Sn3Si2CGe4 (Imm2) was studied in r2SCAN (remark: doubtful: it includes the strain energy of another functional's geometry), where its ΔE_mix vs. Imm2 Si5CGe4 and Imm2 Sn5CGe4 equals -22.07 meV per atom.
orthorhombic Sn4SiCGe4 (Imm2, orthorhombic) was studied in PBE (remark: doubtful: it includes the strain energy of another functional's geometry), where its ΔE_mix vs. Imm2 Si5CGe4 and Imm2 Sn5CGe4 equals 77.05 meV per atom.